Within r2SCAN, SrCu2Si2 (No. 139) (remark: not checked against measurements) is found to have a Sr s-state weight in the summed PDOS at E_F of 2 %, a Sr p contribution to the projected density of states at the Fermi level of 1 %, a Sr d contribution to the projected density of states at the Fermi level of 8 %, a Cu s-state weight in the summed PDOS at E_F of 2 %, a Cu p contribution to the projected density of states at the Fermi level of 6 % and a Cu d contribution to the projected density of states at the Fermi level of 17 %.
Within binary-encounter-Bethe (BEB) theory on Hartree-Fock orbitals with an ωB97M-V threshold, gaseous Co(CO)2(NO)(N2) (name: dicarbonyl(dinitrogen)(nitrosyl)cobalt) (remark: not checked against measurements; its ionization threshold is unsure; Hartree-Fock's electronic state may differ from DFT's; spin-contaminated) is found to have a peak electron-impact total ionization cross section (TICS) of 12.7 Å² and an electron kinetic energy at the ionisation cross-section peak (E_peak) of 107 eV.
Rh_2/hydroxylated α-Al2O3(0001) with 15.3 μ-OH per nm² (lowest-energy structure found, unreacted with the surface) was studied in rev-vdW-DF2 (remark: the same calculation in r2SCAN+rVV10 missed its lab check), where its cluster binding energy per atom vs. separated adatoms on the surface (positive = bound) equals 0.99 eV, its energy cost of splitting off one atom as an isolated adatom equals 1.98 eV, its E_form per atom (vs. bulk metal) equals 3.75 eV and its per-atom atomization energy of the supported cluster, to free atoms and the bare surface equals 2.36 eV.
gaseous TaF5(py) (name: pentafluoro(pyridine)tantalum) was studied in ωB97M-V//ωB97X-D3(BJ), where its carbon 2p content of the orbital vacated by vertical electron removal equals 97 % and its √⟨r²⟩ of the orbital emptied upon vertical ionization equals 1.7 Å.
Within RPBE, off-center substitutional Cl at the Cu site in Cu2Al3 (No. 164) (remark: not checked against measurements) is found to have an E_f − E_f,min for Cl sites, Cu-rich limit bounded by zero native defect formation energy of 0.00 eV, an E_f − E_f,min for Cl sites, Al-rich limit bounded by zero native defect formation energy of 0.00 eV and a ΔE_f relative to the most stable Cl site (midpoint chemical potentials) of 0.00 eV.
an isolated slab with 5 metal-atom layers built from bulk P21/c ZrO2 in the (-111) orientation (pristine surfaces, ε_biaxial = +3%) was studied in one-shot HSE06 on r²SCAN+rVV10 orbitals and geometries (remark: this method missed its lab check; the k-mesh can miss a band edge), where its ionization energy from the bulk VBM averaged over both surfaces equals 7.72 eV.
the reaction SiH2OCH(CH2N(CH3)2)(CH3)* → SiHOCH(CH2N(CH3)2)(CH3)* + H* on Ni/Si-terminated NiSi(010) (axes b < a < c) was studied in harmonic transition-state theory on r²SCAN+rVV10//rev-vdW-DF2 (remark: the same calculation in rev-vdW-DF2 missed its lab check on barriers; further bonds break past the saddle), where its log10 of the rate constant of the forward reaction in s⁻¹ at 200 °C equals 9.9, its log10 of the rate constant of the forward reaction in s⁻¹ at 300 °C equals 10.5, its log10 of the rate constant of the forward reaction in s⁻¹ at 400 °C equals 11.0 and its log10 k_b (s⁻¹ per site, unit coverages) at 300 °C equals 5.8.
Within HSE06 (partly with r²SCAN force constants) + T-matrix and Boltzmann transport, substitutional Cl on the As site (Cl_As) in zinc blende boron monoarsenide (neutral charge state, spin moment 2 μ_B, defect density 1×10²⁰ cm⁻³) (remark: the same calculation in r2SCAN missed its lab check; leaves out scattering by the defect's spin or reorientation; from a small supercell, whose images affect the defect strongly) is found to have a κ_lat at 300 K with the defects modeled as pure mass disorder of 299 W m⁻¹ K⁻¹ and a phonon thermal conductivity at 300 K with defect-induced force-constant changes but no mass difference of 126 W m⁻¹ K⁻¹.